First-principles data

With HSE06, we obtain for orthorhombic KCu2O2 (potassium copper oxide) (Cmcm, no. 63) a theoretical electronic band gap of 2.47 eV.